Computed values

ceria (CeO₂), C_O
functional: DFT-r2SCAN
remark: this charge state isn't settled
distance between C and its nearest neighbor O in the +6 charge state: 1.29 angstrom
C dopant offset from the lattice site at q = +6: 1.37 angstrom
distance between C and its nearest neighbor O in the +4 charge state: 1.30 angstrom
C dopant offset from the lattice site at q = +4: 0.90 angstrom
distance between C and its nearest neighbor O in the +1 charge state: 1.29 angstrom
C dopant offset from the lattice site at q = +1: 0.48 angstrom

zircon (O₄SiZr), C_Si
functional: DFT-r2SCAN
distance between C and its nearest neighbor O in the +2 charge state: 1.25 angstrom
C dopant offset from the lattice site at q = +2: 0.53 angstrom
distance between C and its nearest neighbor O in the +1 charge state: 1.28 angstrom
C dopant offset from the lattice site at q = +1: 0.61 angstrom